Compound, Case, Method, Remark, (0/-2) charge transition level above the VBM of monolayer WS2 [eV]
interstitial O near the interface of amorphous HfO2 on monolayer WS2, "0.3 Å into the monolayer WS2 from interface 1, bonded to 3 Hf at charge +1, bonded to 3 Hf at charge -2", r2SCAN+rVV10, one site in one model; includes a wider rearrangement of the stack; the defect moves or rebonds away from this site; not converged with the cell's size; its depth differs with its charge; the same calculation in HSE06 missed its lab check, 0.94